When a germanium substitutional on yttrium adjacent to a germanium substitutional on yttrium in cubic yttrium oxide (charge +2, on the Y site with 6 O at 2.25 to 2.33 Å, atom: O with 1 Ge at 1.79 Å and 2 Y at 2.40 to 2.42 Å, 1.8 Å from the defect) is calculated with HSE06 ΔSCF on r2SCAN geometries (remark: such values missed their lab check), the core-level O 1s binding-energy shift (relative to the perfect crystal) is 1.16 eV. We ran HSE06 ΔSCF on r2SCAN geometries on an O atom (neighbours Ga at 2.00 Å (which has 6 O), In at 2.09 Å (6 O), In at 2.14 Å (6 O), In at 2.24 Å (6 O)) in amorphous In-Ga oxide (In:Ga = 2:1) (defect-free, quenched sample 3) (remark: not checked against measurements; a learned potential made the glass) and found that its core-level O 1s binding-energy shift (relative to its element's mean in the defect-free film) is -0.37 eV. When an O atom (bonded to 2 Si at 1.59 to 1.61 Å with an angle of 137°; 3.7 Å from the defect's centre; 3.1 Å into the amorphous SiO2 from the interface at the Si face (0001) of 4H-SiC) at a Si dangling bond (backed by three C) with added F (charge 0; at the interface at the Si face (0001) of 4H-SiC) in a stack of nitrided SiO2 on the polar faces of 4H-SiC is calculated with HSE06 ΔSCF (remark: atoms' shifts narrowly missed their lab check; one small model of the interface), the core-level O 1s binding-energy shift (relative to the same atom without the defect) is -0.06 eV. We ran r2SCAN ΔSCF on HSE06 geometries on an O atom (bonded to 3 Al at 1.79 to 1.85 Å; 2.3 Å from the defect's centre; 2.7 Å into the amorphous Al2O3 from the interface) at an O vacancy (charge +2; 2.8 Å into the amorphous Al2O3 from the interface) in a stack of Si(001)–Al₂O₃ interface (remark: atoms' shifts narrowly missed their lab check; one small model of the interface; includes a wider rearrangement of the stack) and found that its core-level O 1s binding-energy shift (relative to the same atom without the defect) is 1.67 eV.